Calculated properties

1. vacant O site in amorphous InGaZnO4, Fermi level at the conduction band edge, relative to ½O2: r2SCAN meta-GGA (remark: a learned potential made the glass; not checked against measurements; some of its traps are shallow in r2SCAN, and may ionise in a larger cell) standard deviation over sites of the formation energy (charge 0) 0.45 eV
2. P-doped silica glass (PSG, atomic P/Si = 1/8, Si32P4O74 supercell), reaction P-O + NH3 → P-NH2 + H-O of one molecule with one P-O bond, single site chosen for a low-energy product: bond length 1.58 Å, P under attack bound to 4 O, departing O bound to 1 P and 1 Si with a bond angle of 147°: r2SCAN+rVV10 (remark: this method missed its lab check on reaction energies; the glass is a bond-switching model) reaction energy (from the free gas and the empty glass, negative if favourable) -0.55 eV